First-principles data

Crystal & Symmetry & Case & Method & Remark & Result & measured \\
\hline
Ni7Zn3 & C2/m & (100) face, 12.4-Å-thick slab & r2SCAN & doubtful & surface energy 2.0 J/m² & - \\
Ca10PbSb5 & Amm2 & middle impurity pair & r2SCAN & doubtful: the average over energy may be far from the value at the Fermi level itself, and can even change the other way & density of states within about 0.4 eV of the Fermi level 0.211 states/eV per atom & - \\
Fe3O4 & I41/amd & - & LDA & - & density of states within about 0.4 eV of the Fermi level 1.227 states/eV per atom; spin polarisation near the Fermi level -21.13 %; largest spin moment on one atom 3.684 μB & Fe3O4 (Fd-3m): ordered moment = 3.82 μB (for Fe, A site, polarized neutron diffraction) \\
GeSi5 & R32 & - & HSE06 & - & lattice constant a 6.678 Å; lattice constant c 19.12 Å; density 2.875 g/cm³; mean distance to the nearest neighbour 2.359 Å; shortest distance between two atoms other than H 2.351 Å & - \\
IrSb & P63/mmc & (11-20) face, 6.0-Å-thick slab & HSE06 & - & density of states within about 0.2 eV of the Fermi level 0.575 states/eV per atom & - \\
MgSc14Hf & P4/mmm & neutral interstitial scandium (Sc_i), simulation box of 32 atoms & r2SCAN & - & largest shift of a host atom 0.982 Å & - \\
InNbO4 & C2/c & - & r2SCAN & - & formation energy -2.5 eV per atom & - \\
In2GaAs2Sb & I-4m2 & (100) face, 10.7-Å-thick slab & HSE06 & - & electron affinity 4.0 eV & - \\
Pd5Al6 & C2/m & (110) face, 11.0-Å-thick slab & HSE06 & doubtful: it includes the strain energy of another functional's geometry & surface energy 1.7 J/m² & - \\
LaAu2AgAl2 & P-3m1 & - & HSE06 & - & density of states within about 0.2 eV of the Fermi level 0.417 states/eV per atom & - \\
LaAgSb & P63/mmc & antimony-site germanium (GeSb), on 1 of 12 sublattice sites & r²SCAN+rVV10+SOC & doubtful & substitution energy 0.9 eV & - \\
MgPb2Se3 & P-3m1 & neutral lead-on-selenium antisite defect (PbSe) (site 4 of 4), simulation box of 48 atoms & LDA & doubtful: the moment doesn't fit the electron count, so bands are partly filled on this k-mesh & calculated gap between filled and empty levels 0.000 eV & - \\
Ca3N2 & C2/m & - & HSE06 & - & calculated smallest direct gap 2.483 eV & Ca3N2 (α, anti-bixbyite, Ia-3): band gap = 1.55 eV \\
Ti2WGa2 & P4/mbm & - & PBEsol & - & formation energy -0.3 eV per atom & - \\
Y2Cu2O5 & C2/m & (010) face, 7.8-Å-thick slab & r2SCAN & - & electron affinity 4.3 eV & - \\
La3Al2 & P4/mbm & lanthanum-site calcium (CaLa) (6-fold site), on 1 of 18 sublattice sites & r²SCAN+SOC & doubtful: it includes the strain energy of another functional's geometry & substitution energy 0.4 eV & - \\